First-principles data

Q: What does HSE06-D3(BJ)//r²SCAN+rVV10 with a CCSD(T) cluster correction give for the reaction SiH3CH3(g) → SiH3* + CH3* (dissociative adsorption) at two bonded surface atoms (bare Si and bare Si) on otherwise H-covered Si(110) (1.25 nm² cell) (remark: not checked against measurements)?
A: The adsorption energy before reaction (negative if bound) is -0.48 eV and the reaction energy (from the separated reactants to the product) is -2.38 eV.